DFT results

Q: What does PBEsol on rescaled r²SCAN geometries (VASP) give for B_C at the ISF on the (111) plane in C (Fd-3m) (0 charge state, dopant plus its carrier as at high doping levels, with respect to its bulk site) (remark: not checked against measurements)?
A: The site energy ΔE in a hexagonal (ABA) stacking environment, 0.3 Å from the central plane of the planar defect is -0.197 eV and the site energy ΔE in a hexagonal (ABA) stacking environment, 1.8 Å from the central plane of the planar defect is -0.140 eV.